* ordered Zr0.5Ti0.5TaSi (I4mm, no. 107): PET-OMAD-S (machine-learned potential) (remark: doubtful: the cell and its end members may not have kept one structure) enthalpy of mixing ΔH_mix from the I4/mmm end members ZrTaSi and TiTaSi 13.39 meV atom⁻¹